According to DFT-r2SCAN, the (100) surface of MgPtIn4 in I4/mcm (3.4 Å film) (remark: doubtful: it includes the strain energy of another functional's geometry) has an E_surf of 0.71 J m-2.